Computed values

With r2SCAN on r2SCAN+rVV10 geometries, we obtain for a Si atom (bonded to 2 N and 2 C) of intact adsorbed SiMe2(NMe2)2 on adsorbate-free CoSi₂(111) cut to expose an intact Si-Co-Si sandwich layer (coverage 0.91 per nm²) (remark: the hole is probably overscreened in this small cell) a net Bader charge of the core-ionized silicon atom, core-hole charge included of 2.15 e and a change in adsorbate Bader electron population from the ground state to the core-hole state (overestimates electron transfer) of 0.48.
With r2SCAN on r2SCAN+rVV10 geometries, we obtain for a Si atom (in H3OSi; bonded to 2 H and O, and to O of the surface) of the adsorbed product of the step O-SiH2I* + H2O → O-SiH2(OH)* + HI (earlier: SiH2I2 binds at O-H and loses I as HI) on α-cristobalite SiO₂(101) surface with 4.9 single silanol groups per nm² (coverage 0.61 per nm²) (remark: the product may have lower forms) a Bader charge on Si in the ground state of 2.94 e, a net Bader charge of the core-ionized silicon atom, core-hole charge included of 2.62 e and a change in adsorbate Bader electron population from the ground state to the core-hole state (overestimates electron transfer) of 0.23.
Calculations on a surface Si atom (bonded to 3 Si, and to I of the adsorbate; 0.5 Å below the adsorbate-free surface's top heavy atom; one of 3 alike) beside reacted TiI4 (split into I3Ti (on Si) and I (on Si)) on bare Si(100), with buckled dimers (p(2×2)) (coverage 0.85 per nm²) with r2SCAN on r2SCAN+rVV10 geometries (remark: other products may be lower) yield a Bader charge on Si in the ground state of 0.07 e, a net Bader charge of the core-ionized silicon atom, core-hole charge included of -0.93 e and a range of initial-state Si 2p3/2 core-level shifts among like atoms (max − min) of 0.38 eV.
With r²SCAN, we obtain for a vacancy of N next to a vacancy of Si in beta-Si3N4 (P63/m) (charge -3, on the N site with 3 Si at 1.73 Å, atom: Si with 4 N at 1.61 to 1.79 Å, 2.8 Å from the defect) (remark: the vacancy's electrons may be shared out unevenly) a ground-state Bader charge of Si of 3.08 e and a Si Bader charge variation ΔQ with respect to the perfect lattice of 0.00 e.
Calculations on a surface Si atom (bonded to 4 Ni and Si, and to F of the adsorbate; 0.1 Å above the adsorbate-free surface's top heavy atom; one of 2 alike) beside reacted WF6 (split into F5W (on Si) and F (on Si)) on bare (010) surface of NiSi (space group Pnma, b < a and b < c) (coverage 0.89 per nm²) with r2SCAN on r2SCAN+rVV10 geometries (remark: the thin slab distorts; the surface is metastable, as it has a lower form; other products may be lower) yield a Bader charge on Si in the ground state of 1.07 e, a net Bader charge of the core-ionized silicon atom, core-hole charge included of 0.43 e and a range of initial-state Si 2p3/2 core-level shifts among like atoms (max − min) of 0.32 eV.
With r²SCAN, we obtain for an additional silicon atom in the amorphous W₄N matrix (relaxed from the largest voids, mean over sites) (remark: a learned potential made the glass) a q_Bader(Si) at the energy minimum of 0.38 e, an atoms-in-molecules (AIM) volume of Si at its stable site of 11.0 Å³, a local magnetic moment of Si in the relaxed position of 0.0 μB and a first-neighbour distance of the Si atom at its local energy minimum of 1.95 Å.
Calculations on a Si atom (bonded to 3 C and Cl) of intact adsorbed SiMe3Cl on clean Cu(111) surface (coverage 1.14 per nm²) with r2SCAN on r2SCAN+rVV10 geometries (remark: the hole is probably overscreened in this small cell) yield a net Bader charge of the core-ionized silicon atom, core-hole charge included of 1.81 e and a change in adsorbate Bader electron population from the ground state to the core-hole state (overestimates electron transfer) of 0.45.
With r2SCAN on r2SCAN+rVV10 geometries, we obtain for a Si atom (bonded to 3 C and Cl) of intact adsorbed SiMe3Cl on bare, unpassivated (-111) surface of the monoclinic polymorph of HfO₂ (coverage 0.76 per nm²) (remark: at best metastable, as a reacted form is lower) a Bader charge on Si in the ground state of 2.79 e, a net Bader charge of the core-ionized silicon atom, core-hole charge included of 1.87 e and a change in adsorbate Bader electron population from the ground state to the core-hole state (overestimates electron transfer) of 0.12.